DFT results

1. (111)-cut slab of cubic ZrO$_2$ (P$\bar{4}$3m) with 5 cationic layers and vacuum on both sides, surface loading of 2 H$_2$O for every 45 Å² of each face: r2SCAN+rVV10 (remark: not checked against measurements; the film left that phase as it relaxed, and what it became depends on the search; sensitive to the arrangement of H) mean bond length of OH bound to 3 cations (at the face with the higher vacuum level) 2.34 Å, mean Bader charge of OH bound to 3 cations (at the face with the higher vacuum level) -0.70 e